{"formula": "clean Cu(111) surface", "case": "reaction HfCl4 → HfCl3* + Cl* at a full inhibitor layer of diethyl disulfide (bound by Et2S2 → 2 C2H5S*; 2.7 per nm²), less one molecule per cell,, 1.48 nm² cell", "xc": "r2SCAN+rVV10", "remark": "the inhibitors move aside, over an unknown barrier; the reference layer relaxed to a lower form", "reacting Hf-Cl distance at the transition state [Å]": 3.36, "reacting Hf-Cu distance at the transition state [Å]": 3.01, "reacting Cl-Cu distance at the transition state [Å]": 2.30}